First-principles data

compound, space group, functional, remark, NaSc3HgSb4–NaSc3HgAs4 mixing energy (P-43m endmembers as reference) [meV per atom]
NaSc3HgSbAs3, R3m, vdW-DF-C09, doubtful: it includes the strain energy of another functional's geometry, -0.483